Crystal  Symmetry  Functional  Remark  Highest optical phonon frequency at Γ [cm⁻¹]
Cd2GaN4P  Pmn21  DFT-PBEsol  without LO-TO splitting  918
GaAl5N6  P31m  PET-OMAD-S (machine-learned potential)  without LO-TO splitting  713